- ZrSiAs (space group P4/nmm): r2SCAN Zr 4d PDOS at EF (states/eV/Zr atom) 0.38, Si 3p PDOS at EF (states/eV/Si atom) 0.18, As 4s PDOS at EF (states/eV/As atom) 0.010, As 4p PDOS at EF (states/eV/As atom) 0.27
- TaH6C2O2Br3 (space group No. 2): r²SCAN+rVV10 heat of formation -0.81 eV/atom
- SrMg2PtGe (space group I4mm): r2SCAN n(Pt 5d) per atom summed over filled states 9.4, centre of gravity of the occupied Pt 5d states with respect to the Fermi energy -3.03 eV, n(Ge 4s) per atom summed over filled states 1.7, centre of gravity of the occupied Ge 4s states with respect to the Fermi energy -8.22 eV, n(Ge 4p) per atom summed over filled states 4.1, centre of gravity of the occupied Ge 4p states with respect to the Fermi energy -1.99 eV
- RhF4 (space group Cmmm): r²SCAN+rVV10 shifted to the HSE06 gap index of refraction along a at a wavelength of 589 nm 1.85, nb(589 nm) 2.34, refractive index nc at 589 nm 2.08
- Rb3Nd2PmS6 (space group No. 12): r²SCAN+rVV10 (remark: 4f levels left out) formation energy relative to the convex hull 0.0 meV/atom, density ρ 4.22 g/cm^3
- Sr8V6O19 (space group No. 5): r²SCAN+U elastic stiffness C44 71.0 GPa, elastic stiffness C55 80.3 GPa, elastic stiffness C66 70.5 GPa, elastic stiffness C15 1.0 GPa, elastic stiffness C25 3.5 GPa, elastic stiffness C35 1.1 GPa
- La2Ga3 (space group No. 64): r2SCAN n(Ga 4p) per atom summed over filled states 2.1, centre of gravity of the occupied Ga 4p states with respect to the Fermi energy -2.30 eV
- K4CuSi2O7 (space group P-1): r²SCAN+U average spin moment ms per Cu site including the moments it induces 1 μ_B
- Sr3In2Sn4 (space group No. 12): r2SCAN absorptive part of the interband relative permittivity at 0.5 eV 14, absorptive part of the interband relative permittivity at 0.75 eV 17, absorptive part of the interband relative permittivity at 1 eV 19, absorptive part of the interband relative permittivity at 1.25 eV 20, absorptive part of the interband relative permittivity at 1.5 eV 22, absorptive part of the interband relative permittivity at 2 eV 22
- Zr2AuO (space group No. 63): r2SCAN reflectivity at 450 nm 48 %, reflectivity at 550 nm 56 %, reflectivity at 633 nm 57 %, reflectivity at 650 nm 58 %
- NpNi2Si2 (space group No. 139): r2SCAN maximum sphere-projected spin moment 3.53 μ_B
- Pr3IrO7 (space group No. 63): r2SCAN hole effective mass along [001] 3.0 m₀, m*h,a 6.9 m₀, hole effective mass along the b axis 10 m₀
- Cs4BaU3S12 (space group No. 229): r²SCAN+rVV10 heat of formation -1.55 eV/atom
- LaMg4Cu2 (space group No. 136): r2SCAN spectral width of the hyperbolic regime 0.00 eV, average interband contribution to Im(ε) in the 800–2500 nm range 52
- YCoGa (space group No. 12): r2SCAN EFG tensor eigenvalue Vzz for Ga 7.76 ×10²¹ V/m², Ga quadrupolar asymmetry parameter ηQ 0.77, magnitude of CQ(Ga) 32.1 MHz, highest ν_NQR(Ga) 17.5 MHz
- LiLa2ScS5 (space group No. 36): r2SCAN CBM effective mass 0.59 m₀